orthorhombic BeLi2Se2 in Ibam, #72
functional: r²SCAN+rVV10
net magnetic moment μ: 0.00 Bohr magnetons per atom

CuB6AsSe in Pmna
functional: DFT-r2SCAN
net magnetic moment μ: 0.00 Bohr magnetons per atom